First-principles data

Formula & Functional & Remark & Thermochemical threshold at 0 K [eV] \\
\hline
gas-phase dissociative electron attachment e⁻ + SiMe2(NHtBu) → SiMe(NHtBu) + CH3⁻ & r2SCAN-D4//ωB97X-D3(BJ) & not checked against measurements & 2.22 \\
gas-phase dissociative electron attachment e⁻ + Ru(allyl)I(CO)3 → RuI(CO)3 + allyl⁻ & ωB97M-V//ωB97X-D3(BJ) & not checked against measurements & 2.02 \\
gas-phase dissociative ionization e⁻ + Si(NH2)(NMe2) → Si(NMe2)⁺ + NH2 + 2 e⁻ & PBE0-D3(BJ)//ωB97X-D3(BJ) & not checked against measurements & 10.60 \\
the gas-phase dissociative ionization e⁻ + ZnEt(tBu) → Zn(tBu) + C2H5⁺ + 2 e⁻ & B2GP-PLYP-D3(BJ)//ωB97X-D3(BJ) & not checked against measurements & 10.70 \\